DFT results

One HF molecule in amorphous organosilicate dielectric (SiCOH) with a CH2 bridge fraction of 0.25 (model composition Si32C16O48H32) (at one cell's bottleneck, in a ring of 9 Si, 1 C and 8 O atoms, centred 2.17 Å from the nearest atom of the undisturbed glass, closest contact H to O 1.57 Å) was studied in rev-vdW-DF2 on r2SCAN+rVV10 geometries (remark: not checked against measurements; the glass is a bond-switching model), where its permeation barrier (highest point on the lowest-barrier path through the glass, relative to the free gas) equals 0.10 eV and its diffusion activation energy ED (maximum along the most favourable pathway through the glass, measured from the most stable site) equals 0.57 eV.
A Zn atom (bonded to 4 O at 1.90 to 2.00 Å) in amorphous mixed oxide of indium, gallium and zinc in the atomic proportions 1:2:1 (defect-free, quenched sample 2) was studied in r2SCAN with semicore states (remark: such values missed their lab check; a learned potential made the glass), where its QCC C_Q for Zn-67 equals -20.0 MHz.
Within r2SCAN+rVV10, the Si0.5Ge0.5(100)-(2×1) surface with one H on each dimer atom, after Br has replaced 1.6 H per nm² (1.23 nm² cell) (remark: one random arrangement of the alloy) is found to have a number of broken back bonds per cell of 0.0.
an adsorbed Cl atom on the Al-terminated RuAl(100) surface precovered with 20.5 O atoms/nm² (1.07 nm² cell) was studied in RPBE//rev-vdW-DF2 (remark: the same calculation in rev-vdW-DF2 missed its lab check on clean surfaces; the surface itself rearranges; the layer rearranges into a lower form than its reference; may include a further rebuilding of the surface), where its adsorption energy, with more negative values meaning stronger binding equals -2.40 eV and its change in adsorbate binding energy from the clean surface (positive = weakened, negative = strengthened) equals 1.51 eV.
Within DFT (LDA), monoclinic (P21/c) ZrO2 with Gd on 6.25% of the cation sites and compensating vacancies on 1.56% of the O sites (clamped to the polar phase's (111) plane at +1% biaxial strain, in its own lowest orientation, one quasi-random Zr30Gd2O63 cell) (remark: not checked against measurements) is found to have a minimum pseudocubic lattice parameter of 4.942 Å, a median of the three pseudocubic lattice parameters of 5.063 Å and a pseudocubic long-axis length of 5.286 Å.
Within r2SCAN on r2SCAN+rVV10 geometries, an M-phase (P21/c) HfO2 (111) film with 3 layers of metal ions and vacuum on both sides (with 4 H2O taken up on each face per 49 Å² cell) (remark: not checked against measurements) is found to have a formation energy relative to monoclinic P21/c bulk and gas-phase H2O at 0 K of -98.8 meV per cation.
Within PBE0-D3(BJ)//ωB97X-D3(BJ), the gas-phase DI channel e⁻ + WClBr → 2e⁻ + WBr⁺ + Cl (remark: not checked against measurements; a ground state's spin is unsure) is found to have a thermochemical onset at 0 K of 12.33 eV.
Within r2SCAN-D4//ωB97X-D3(BJ), the gas-phase dissociation InMe(SiH3) → In(SiH3) + CH3 (remark: not checked against measurements) is found to have a BDE(0 K) of 1.24 eV.